First-principles data

- C6Br6 (No. 14): HSE06+D3 shortest C nearest-neighbour distance 1.397 angstrom, distance from C to its farthest first-shell neighbor 1.398 angstrom
- C3BrN (No. 11): HSE06+D3 shortest C nearest-neighbour distance 1.160 angstrom, distance from C to its farthest first-shell neighbor 1.357 angstrom
- Sc2TaC2 (No. 15): DFT-r2SCAN shortest C nearest-neighbour distance 2.081 angstrom, distance from C to its farthest first-shell neighbor 2.361 angstrom
- Ti2Ta2Nb2C3 (No. 12): DFT-r2SCAN shortest C nearest-neighbour distance 2.137 angstrom, distance from C to its farthest first-shell neighbor 2.203 angstrom
- C6H6INO (No. 4): HSE06+D3 shortest C nearest-neighbour distance 1.081 angstrom, distance from C to its farthest first-shell neighbor 1.503 angstrom
- C4Se6 (No. 14): rVV10 shortest C nearest-neighbour distance 1.359 angstrom, distance from C to its farthest first-shell neighbor 1.905 angstrom
- Ti6C3S2 (No. 12): DFT-r2SCAN shortest C nearest-neighbour distance 2.088 angstrom, distance from C to its farthest first-shell neighbor 2.168 angstrom
- C10H8N6 (No. 14): HSE06+D3 shortest C nearest-neighbour distance 1.076 angstrom, distance from C to its farthest first-shell neighbor 1.445 angstrom
- C5H5FIN (No. 11): HSE06+D3 shortest C nearest-neighbour distance 1.079 angstrom, distance from C to its farthest first-shell neighbor 1.370 angstrom
- C6H4BrNO (No. 4): HSE06+D3 shortest C nearest-neighbour distance 1.080 angstrom, distance from C to its farthest first-shell neighbor 1.418 angstrom
- C6H6S6 (No. 14): HSE06+D3 shortest C nearest-neighbour distance 1.084 angstrom, distance from C to its farthest first-shell neighbor 1.096 angstrom
- C34H16 (P21/c): HSE06+D3 shortest C nearest-neighbour distance 1.080 angstrom, distance from C to its farthest first-shell neighbor 1.458 angstrom